First-principles data

* SiO2 on Si(110), Si atom (bonded to 1 H at 1.59 Å and 3 Si at 2.34 to 2.35 Å; bonded to the added H; 6.2 Å into the Si from the interface) at interstitial H (charge +1; 7.6 Å into the Si from the interface) in a stack: HSE06 hybrid DFT (remark: one small model of the interface) net charge on Si from ground-state IAO population analysis 0.22 e